DFT results

Q: What does hybrid DFT (HSE06) give for a Ba dopant on a Hf site complexed with a Zr dopant on a Hf site in monoclinic hafnium oxide?
A: The metastable (-1/-2) level relative to the valence band maximum is 1.52 eV and the metastable (-1/-2) level's depth below the conduction band minimum is 4.17 eV.